gaseous Ti(NMe2)3(NSi2H6), NSi2H6: disilylamido; PBE0-D3(BJ); dipole moment: 2.73 D; HOMO energy: -6.11 eV; calculated HOMO-LUMO gap: 5.22 eV; zero-point energy: 792.1 kJ/mol; standard entropy at 298 K: 644 J/(mol K); harmonic wavenumber of the strongest infrared band: 881 cm-1
CCH₂CH₂CCCHCHC* on Ru(0001); rev-vdW-DF2; net Bader charge on the adsorbate: -1.38 e; work function change on adsorption (one adsorbate per 1.02 nm²): -0.85 eV; highest harmonic wavenumber of the adsorbate: 2995 cm-1